hexagonal SrIn₅(112̄0) slab (#191), 10.3 Å film | DFT-r2SCAN | average nearest-neighbor distance: 3.114 Å | slab thickness between the outermost nuclei: 7.778 Å | minimum interatomic distance: 2.911 Å